LaAcK<sub>2</sub>S<sub>4</sub> (space group #10), Ba<sub>La</sub>, 1 in 4
functional: DD-PBE0
remark: doubtful: the run may have ended in a false, metastable or unconverged electronic or spin state
theoretical width of the largest electronic gap close to E<sub>F</sub>: 3.654 eV
theoretical gap between the highest occupied and lowest unoccupied levels: 0.000 eV
largest local magnetic moment (spin contribution): 0.117 Bohr magnetons